Simulation summary

## rhombohedral RuCu$_{4}$ (#166)
r2SCAN results
N(E) within ~0.2 eV of E$_{F}$: 0.624 states/eV per atom

## MoSn (P213)
r2SCAN results
N(E) within ~0.2 eV of E$_{F}$: 0.896 states/eV per atom

## trigonal Ti$_{2}$W$_{3}$CN$_{4}$ (#156)
revPBE results
N(E) within ~0.2 eV of E$_{F}$: 0.394 states/eV per atom

## Nb2CN (R-3m)
AM05 results
N(E) within ~0.2 eV of E$_{F}$: 0.310 states/eV per atom
⟨v$_{F}$⟩: 7.250 10⁵ m/s

## hexagonal Zr$_{6}$NiTe$_{2}$ (#189)
RPBE results
N(E) within ~0.2 eV of E$_{F}$: 0.631 states/eV per atom

## T-La$_{2}$CuO$_{4}$ (#139)
PBEsol results
N(E) within ~0.2 eV of E$_{F}$: 0.170 states/eV per atom

## rhombohedral PbSi$_{4}$CGe$_{4}$ (#160), under 2 GPa
GFN1-xTB (tight binding) results
N(E) within ~0.2 eV of E$_{F}$: 0.341 states/eV per atom

## V4C3N (Pm-3m)
PBE results
N(E) within ~0.2 eV of E$_{F}$: 0.585 states/eV per atom

## fluorite-type CoSi$_{2}$, +0.8% equibiaxial strain in (110)
PBE results
N(E) within ~0.2 eV of E$_{F}$: 0.338 states/eV per atom
⟨v$_{F}$⟩: 7.504 10⁵ m/s

## Ta3MoSe8, sheet
LDA results
N(E) within ~0.2 eV of E$_{F}$: 0.233 states/eV per atom

## trigonal GaB$_{3}$As$_{2}$Sb$_{2}$ (#156), under uniaxial strain of +0.8% in the [0001] direction
PBE results
N(E) within ~0.2 eV of E$_{F}$: 0.045 states/eV per atom

## tetragonal ZrMoRu$_{2}$N$_{2}$ (#99), under 4 GPa
LDA results
N(E) within ~0.2 eV of E$_{F}$: 0.765 states/eV per atom

## ZrTiN2 (P-6m2), started as P-6m2
PBE results
N(E) within ~0.2 eV of E$_{F}$: 0.287 states/eV per atom

## trigonal TaWS$_{3}$Se (#156)
LDA results
N(E) within ~0.2 eV of E$_{F}$: 0.431 states/eV per atom

## cubic Y$_{2}$IrNi (#225)
revPBE results
N(E) within ~0.2 eV of E$_{F}$: 0.547 states/eV per atom
⟨v$_{F}$⟩: 5.902 10⁵ m/s

## tetragonal Mn$_{3}$Co$_{3}$Pt$_{2}$ (#99)
LDA results
remark: not the ground state
N(E) within ~0.2 eV of E$_{F}$: 1.485 states/eV per atom
spin polarisation of the electronic states near the Fermi level: -21.49 %
max. atomic spin moment m$_{s}$: 3.156 μ_B